Computed values

tetragonal ordered Si0.125Ge0.875 [I-42m] was studied in PET-OMat-S (machine-learned potential), where its average volume per atom equals 23.4 Å3/atom.

trigonal ZnCd2Te3 [P3m1] (+1% biaxial strain in the (0001) plane) was studied in r2SCAN, where its theoretical band gap equals 1.16 eV.

Within MACE-MPA-0 (machine-learned potential), orthorhombic FeNiCo [Imm2] is found to have a formation energy per atom of 0.01 eV per atom.

Within r2SCAN, OsGa3 [P42/mnm] (+1.2% biaxial strain in the (001) plane) is found to have an out-of-plane strain normal to (001) of -1.268 %.